First-principles data

Within r²SCAN, Sc₅GeSe₅ (space group C2/m, monoclinic) is found to have an average Sc Bader charge of 1.70 e, an average Ge Bader charge of -1.88 e and an average Se Bader charge of -1.32 e.
Within r²SCAN, YNiCu₂Zn (space group Imm2, orthorhombic) is found to have an average Y Bader charge of 1.73 e, an average Ni Bader charge of -0.78 e, an average Cu Bader charge of -0.46 e and an average Zn Bader charge of -0.03 e.
LaPdSb (space group P6₃/mmc, hexagonal) was studied in r²SCAN+rVV10, where its average La Bader charge equals 1.62 e, its average Pd Bader charge equals -0.83 e and its average Sb Bader charge equals -0.79 e.
Within r²SCAN, CsBaInF₆ (space group Imma, orthorhombic) is found to have an average Cs Bader charge of 0.94 e, an average Ba Bader charge of 1.73 e, an average In Bader charge of 2.17 e and an average F Bader charge of -0.81 e.
Fr₃SeF₇ (space group P4/mbm, tetragonal) was studied in r²SCAN, where its average Fr Bader charge equals 0.94 e, its average Se Bader charge equals 2.32 e and its average F Bader charge equals -0.73 e.
Cs₃Y₃USe₈ (space group R3̄m, rhombohedral) was studied in r²SCAN+rVV10, where its average Cs Bader charge equals 0.79 e, its average Y Bader charge equals 1.97 e, its average U Bader charge equals 2.00 e and its average Se Bader charge equals -1.29 e.
C₁₂H₁₇N₃O₃ (space group P1̄, triclinic) was studied in r²SCAN+rVV10, where its average C Bader charge equals 0.26 e, its average H Bader charge equals 0.09 e, its average O Bader charge equals -0.78 e and its average N Bader charge equals -0.78 e.
Eu₂Pt₃CuSi₄ (space group P4̄m2, tetragonal) was studied in r²SCAN, where its average Eu Bader charge equals 1.44 e, its average Pt Bader charge equals -1.82 e, its average Cu Bader charge equals -0.13 e and its average Si Bader charge equals 0.68 e.
Pr₃SbO₇ (space group Cmcm, orthorhombic) was studied in r²SCAN, where its average Pr Bader charge equals 2.23 e, its average Sb Bader charge equals 3.04 e and its average O Bader charge equals -1.39 e.
Within r²SCAN+U, AgCuF₃ (space group C2/m, monoclinic) is found to have an average Ag Bader charge of 0.79 e, an average Cu Bader charge of 1.43 e and an average F Bader charge of -0.74 e.
Ga₂AsS₄ (space group P4/nnc, tetragonal) was studied in r²SCAN, where its average Ga Bader charge equals 1.31 e, its average As Bader charge equals 0.68 e and its average S Bader charge equals -0.83 e.
Within r²SCAN, K2Zr(NH2)6 (space group R-3c) is found to have an average K Bader charge of 0.85 e, an average Zr Bader charge of 2.61 e, an average N Bader charge of -1.38 e and an average H Bader charge of 0.33 e.
Ce₂NiF₁₀·8H₂O (space group P2₁/c, monoclinic) was studied in r²SCAN+U+rVV10, where its average Ce Bader charge equals 2.69 e, its average Ni Bader charge equals 1.43 e, its average O Bader charge equals -1.24 e, its average H Bader charge equals 0.64 e and its average F Bader charge equals -0.71 e.
HfSnSe₃ (space group Pnma, orthorhombic) was studied in r²SCAN+rVV10, where its average Hf Bader charge equals 2.09 e, its average Sn Bader charge equals 0.93 e and its average Se Bader charge equals -1.01 e.
gold monocyanide (space group P6mm, hexagonal) was studied in r²SCAN+rVV10, where its average Au Bader charge equals 0.43 e, its average C Bader charge equals 0.97 e and its average N Bader charge equals -1.40 e.
Within r²SCAN, BaTi2As2O (space group P4/mmm) is found to have an average Ba Bader charge of 1.38 e, an average Ti Bader charge of 1.55 e, an average As Bader charge of -1.55 e and an average O Bader charge of -1.39 e.
Within r²SCAN, β-Ti₂Se is found to have an average Ti Bader charge of 0.81 e and an average Se Bader charge of -1.62 e.
Within r²SCAN, NdCo₉Si₄ (space group I4/mcm, tetragonal) is found to have an average Nd Bader charge of 1.65 e, an average Co Bader charge of -0.24 e and an average Si Bader charge of 0.12 e.
Within r²SCAN, Mg3RhCu2 (space group P-3m1) is found to have an average Mg Bader charge of 1.57 e, an average Rh Bader charge of -2.16 e and an average Cu Bader charge of -1.27 e.
Na₄Cr₂O₈·3H₂O (space group Fdd2, orthorhombic) was studied in r²SCAN, where its average Na Bader charge equals 0.90 e, its average Cr Bader charge equals 2.19 e, its average O Bader charge equals -1.06 e and its average H Bader charge equals 0.62 e.
Within r²SCAN, SrIr₂Zn₂ (space group I4/mmm, tetragonal) is found to have an average Sr Bader charge of 1.42 e, an average Ir Bader charge of -1.00 e and an average Zn Bader charge of 0.29 e.
C₉H₈O₄S (space group P1̄, triclinic) was studied in r²SCAN+rVV10, where its average C Bader charge equals 0.32 e, its average H Bader charge equals 0.23 e, its average O Bader charge equals -1.24 e and its average S Bader charge equals 0.21 e.
Within r²SCAN, AgVO2(SeO3) (space group Pbcm) is found to have an average Ag Bader charge of 0.71 e, an average V Bader charge of 2.33 e, an average Se Bader charge of 2.10 e and an average O Bader charge of -1.03 e.
Within r²SCAN+rVV10, CsTaSe₃ (space group P6₃mc, hexagonal) is found to have an average Cs Bader charge of 0.82 e, an average Ta Bader charge of 1.85 e and an average Se Bader charge of -0.89 e.
Li3CaZn8 (space group P3m1) was studied in r²SCAN, where its average Li Bader charge equals 0.87 e, its average Ca Bader charge equals 1.30 e and its average Zn Bader charge equals -0.49 e.
RbCuZrSe₂S (space group Cmcm, orthorhombic) was studied in r²SCAN, where its average Rb Bader charge equals 0.82 e, its average Cu Bader charge equals 0.40 e, its average Zr Bader charge equals 2.08 e, its average Se Bader charge equals -1.08 e and its average S Bader charge equals -1.15 e.
Zr₅Ru₄Ir (space group P4/mmm, tetragonal) was studied in r²SCAN, where its average Zr Bader charge equals 1.58 e, its average Ru Bader charge equals -1.53 e and its average Ir Bader charge equals -1.79 e.
Within r²SCAN, SrRuIrGe₂ (space group I4̄m2, tetragonal) is found to have an average Sr Bader charge of 1.41 e, an average Ru Bader charge of -0.42 e, an average Ir Bader charge of -0.97 e and an average Ge Bader charge of -0.01 e.
Within r²SCAN+rVV10, ZnPSeS₂ (space group C2/m, monoclinic) is found to have an average Zn Bader charge of 0.97 e, an average P Bader charge of 0.98 e, an average Se Bader charge of -0.42 e and an average S Bader charge of -0.76 e.
Sc₃GaO (space group Cmcm, orthorhombic) was studied in r²SCAN, where its average Sc Bader charge equals 1.25 e, its average Ga Bader charge equals -2.19 e and its average O Bader charge equals -1.56 e.
Within r²SCAN, Ti₁₂Ga₃Ge (space group Pmmm, orthorhombic) is found to have an average Ti Bader charge of 0.60 e, an average Ga Bader charge of -1.77 e and an average Ge Bader charge of -1.90 e.
Ca₂PdZn₆ (space group P3̄m1, trigonal) was studied in r²SCAN, where its average Ca Bader charge equals 1.36 e, its average Pd Bader charge equals -1.10 e and its average Zn Bader charge equals -0.27 e.